{"compound": "Sb solute atom at the [11̄0]-axis Σ3 symmetric tilt CSL boundary on the (111) plane of bcc Mo", "system": "substituting on the most compressed Mo site, one solute atom per 0.69 nm²", "method": "r2SCAN", "remark": "this method missed its lab check", "segregation energy from a substitutional site in bulk Mo (negative if bound) [eV]": -0.48}
{"compound": "Ga segregated to the coincidence interface between Mo(110) and TiN(001)", "system": "one solute atom per 0.84 nm², matched at 12:10 surface cells, rotated by 26.2°, TiN strained by -1.9% and -4.1%", "method": "RPBE", "remark": "not checked against measurements; an idealized interface, with no sites tried inside the TiN", "segregation energy from a substitutional site in bulk Mo (negative if bound) (most stable site) [eV]": -0.49}